First-principles data

aqueous [Co(HO2)2(H2O)3], trigonal bipyramidal, quartet, ligand bound by 2 O, protonated at O ×2; ligand, in any protonation state: peroxide; B3LYP-D4/C-PCM with no outer waters; largest harmonic wavenumber: 3831 cm-1
bare Ru(0001), band of the antisymmetric C-H stretch of CH3 bonded to Ru and Si (2 modes per cell) at the reacting site before the step Cl* + SiMe3* → SiMe3Cl (earlier: SiMe3Cl dissociates at its bond to Cl), 1.0 nm² cell; rev-vdW-DF2 (remark: such values missed their lab check in r2SCAN+rVV10); harmonic freq. (intensity-weighted avg.): 3017 cm-1
free pair of neutral fluorine and bromine atoms, lowest electronic state found, relative to the separate atoms; scalar-relativistic Hartree-Fock (remark: not checked against measurements); interatomic potential at 0.15 Å: 10468.0 eV; interatomic potential at 0.2 Å: 6064.3 eV; interatomic potential at 0.25 Å: 3896.0 eV; interatomic potential at 0.3 Å: 2568.1 eV; interatomic potential at 0.35 Å: 1745.4 eV; interatomic potential at 0.4 Å: 1223.0 eV
a-Ga-Zn-O (cation ratio Ga:Zn = 5:1), Ga atom (bonded to 4 O; 3.52 Å from the defect) at an O vacancy holding one H (charge -1; as H on metal; the missing O was bonded to 3 Ga; nearest metals Ga at 1.3 Å, Ga at 2.0 Å, Ga at 2.4 Å, Ga at 3.0 Å and Ga at 3.5 Å); HSE06 on r2SCAN geometries (remark: such values missed their lab check; a learned potential made the glass; metals trap two of the electrons, and in HSE06 such forms are almost never as stable as charge +1); ⁷¹Ga NMR quadrupolar coupling parameter C_Q: -16.4 MHz
beta-gallia [C2/m, No. 12], vacancy–vacancy complex (V_O–V_O), on the O site with 3 Ga neighbours at a mean 1.91 Å and the O site with 3 Ga neighbours at a mean 1.87 Å, net spin 0 μB at charge +2 and 1 μB at charge +1; HSE06 hybrid DFT (remark: one charge is never the lowest (negative U); the host also self-traps holes; from an extrapolated curve; such barriers missed their lab check, and real ones can be far lower); Marcus hole-capture barrier, q = +1: 0.93 eV
amorphous In-Ga-Zn-O (In:Ga:Zn = 1:3:2), Ga atom (bonded to 5 O at 1.87 to 2.03 Å), defect-free, quenched sample 1; HSE06 on r2SCAN geometries (remark: such values missed their lab check; a learned potential made the glass); ⁷¹Ga NMR quadrupolar coupling parameter C_Q: -11.1 MHz
amorphous SiO2 with an OH coverage of 4.1 nm⁻², etch step (*O)SiF3 + HF(g) + H2O(g) → *OH + H2O(g) + SiF4(g) (HF breaking the last Si-O back bond, with H2O as the proton's relay; once the site has reacted with 2 HF), at a site where one Si atom starts bonded to F at 1.56, F at 1.57, F at 1.57, O at 1.60 Å, 1.45 nm² cell; r2SCAN+rVV10 (remark: one patch of a glass that a learned potential made; one site of one small amorphous model; the saddle covers only a later part of the step; the saddle covers only part of the step; the surface is metastable, as it has a lower form); Si-F separation at the saddle point (bond formed in the reaction): 1.73 Å; O-H distance at the transition state (a bond that the reaction forms, shorter of two): 1.02 Å; O-H distance at the transition state (a bond that the reaction forms, longer of two): 1.54 Å; fluorine-hydrogen distance in the transition-state geometry, for the bond that breaks: 1.52 Å; oxygen-hydrogen distance in the transition-state geometry, for the bond that breaks: 1.04 Å; silicon-oxygen distance in the transition-state geometry, for the bond that breaks: 1.70 Å
the gas-phase ion-pair formation e⁻ + (CF3)2CHOH → CF3CH(CF2)OH⁺ + F⁻ + e⁻, parent molecule: hexafluoroisopropanol; PBE0-D3(BJ)//ωB97X-D3(BJ) (remark: not checked against measurements); 0 K thermochemical threshold energy: 10.28 eV
diamond-cubic germanium [Fd-3m, No. 227], substitutional sulfur atom, net spin 0 μB at charge +2 and 1 μB at charge +1; HISS (remark: such barriers missed their lab check, and real ones can be far lower); classical hole-capture energy barrier from the crossing of the configuration-coordinate curves, initial charge +1: 1.85 eV; Marcus hole-capture barrier, q = +1: 1.99 eV
lone zirconium atom on a free-standing one-layer 1H-MoS2 membrane with one vacant S column (two S atoms missing), where it lands, in a periodic sheet of 79 atoms; r2SCAN+rVV10; HOMO energy referenced to vacuum at the atom-bearing face: -5.50 eV; E_LUMO vs. vacuum level on the side with the atom: -4.29 eV
CHNCH on the mixed aluminum/cobalt-terminated CoAl (110) surface; r2SCAN+rVV10//rev-vdW-DF2 (remark: the same calculation in rev-vdW-DF2 missed its lab check; the slab's lower magnetic state isn't used); formation energy w.r.t. CH4(g) + NH3(g) + H2(g): 3.39 eV
surface reaction Al(CH3)3Cl_ads → Al(CH3)2Cl_ads + CH3_ads at the Al-terminated (001) surface of θ-CuAl2; harmonic transition-state theory on optB88-vdW//rev-vdW-DF2 (remark: the same calculation in rev-vdW-DF2 missed its lab check on barriers; the saddle has no imaginary mode on a rigid slab; an earlier saddle may be higher); log10 of the forward rate constant in s⁻¹ at 200 °C: 9.0; log10 of the forward rate constant in s⁻¹ at 300 °C: 9.6; log10 of the forward rate constant in s⁻¹ at 400 °C: 10.0; log10(k_rev/s⁻¹) at 300 °C, per site at unit coverages: 4.5